Calculated properties

* rutile O₂Ti, (Al_{Ti}–Mg_{Ti}) defect complex, charge 0, spin 1/2, about C1 symmetry, nucleus: Ti with 6 O at 1.79 to 2.23 Å, 2.23 Å from the atom with the most spin: PBEsol on HSE06 geometries (remark: a lower, rearranged state exists) ⁴⁷Ti isotropic hyperfine coupling constant 0.77 MHz, axial component of the ⁴⁷Ti hyperfine tensor, (A∥ − a_iso)/2 -0.10 MHz, quadrupole coupling constant eQV_zz/h for titanium-47 -43.4 MHz, spin-up minus spin-down electron count in the atom's Voronoi cell -0.004 electrons
* amorphous Y2O3, one Ar atom, at one cell's bottleneck, in a ring of 5 Y and 5 O atoms, centred 1.61 Å from the nearest atom of the undisturbed glass, closest contact Ar to O 2.66 Å: transition-state theory on r²SCAN+rVV10 (remark: not checked against measurements; a learned potential made the glass; bonds of the glass change; one of the path's saddles is unconfirmed, so the barrier may be too low; a lower path may be missing; uncertain by an order of magnitude or more; a real film may be far more permeable) log₁₀ gas permeability in mol·m/(m²·s·Pa), that cell, dilute limit, 25 °C -76.6, log₁₀ gas permeability in mol·m/(m²·s·Pa), that cell, dilute limit, 200 °C -53.6, log₁₀ gas permeability in mol·m/(m²·s·Pa), that cell, dilute limit, 400 °C -41.9
* V_O–N complex near the o-Hf₀.₅Zr₀.₅O₂(100)/a-SiO₂ interface, 0.7 Å from interface 1, on the orthorhombic Hf₀.₅Zr₀.₅O₂ side: HSE (remark: one site in one model; a metastable level; the defect moves or rebonds away from this site; includes a wider rearrangement of the stack; this method missed its lab check) trap energy above the o-Hf₀.₅Zr₀.₅O₂ valence band maximum, +3/+2 transition 2.54 eV
* gaseous ZrCl(NMe2)2, name: chlorobis(dimethylamido)zirconium: G0W0@ωB97X-D3(BJ)//ωB97X-D3(BJ) (remark: not checked against measurements) electron binding energy of occupied level 13, numbered downward from the highest with degenerate levels taken together 15.6 eV, electron binding energy of occupied level 14, numbered downward from the highest with degenerate levels taken together 15.6 eV, electron binding energy of occupied level 15, numbered downward from the highest with degenerate levels taken together 16.2 eV, electron binding energy of occupied level 16, numbered downward from the highest with degenerate levels taken together 20.0 eV, electron binding energy of occupied level 17, numbered downward from the highest with degenerate levels taken together 23.1 eV, electron binding energy of occupied level 18, numbered downward from the highest with degenerate levels taken together 23.5 eV
* bixbyite In2O3 (Ia-3), Bi on In's site, C2-symmetric In site, charge +2, no free-carrier scattering, 1e20 defects/cm³: PBEsol (partly with r²SCAN force constants) + T-matrix and Boltzmann transport (remark: the same calculation in r2SCAN missed its lab check on dopants that give free carriers; the defect's scattering is probably a little low) lattice thermal conductivity κL at room temperature including only the force-constant perturbation of the defect 12.2 W/m-K
* gaseous Ru(NH2)(hfac)(CO)2⁺, doublet, cation of: amidodicarbonyl(hexafluoroacetylacetonato)ruthenium: ωB97X-D3(BJ) Ru–N distance 1.929 angstrom, smallest ruthenium–oxygen internuclear separation (central atom to ligand) 2.011 angstrom, center-to-ligand d_max(Ru–O) 2.026 angstrom, smallest ruthenium–carbon internuclear separation (central atom to ligand) 1.862 angstrom, center-to-ligand d_max(Ru–C) 1.941 angstrom, angle between two Ru–C bonds 88 degrees
* amorphous Ga-Zn oxide (Ga:Zn = 2:1), O atom (bonded to 2 Ga and 1 Zn; 3.29 Å from the defect) at an O vacancy (charge 0; the missing O was bonded to 2 Ga and 1 Zn; nearest metals Zn at 1.5 Å, Ga at 1.6 Å, Ga at 1.8 Å, Ga at 3.1 Å and Ga at 3.3 Å): r²SCAN (remark: such values missed their lab check; a learned potential made the glass) oxygen-17 quadrupolar coupling C_Q -4.35 MHz, quadrupolar asymmetry parameter ηQ 0.73
* β-N₄Si₃, (Si_{N}–Ti_{Si}) defect complex, charge +2, spin 3/2, on the N site with 3 Si at a mean 1.74 Å, about Cs symmetry, nucleus: Ti with 5 N at 2.34 to 2.75 Å and 3 Si at 2.56 to 2.66 Å, part of the defect and with the most spin: HSE (remark: transition-metal guests' couplings missed their lab check; the ground state is unsure; the orbital term is left out, and may be large) axial component of the ⁴⁷Ti hyperfine tensor, (A∥ − a_iso)/2 0.95 MHz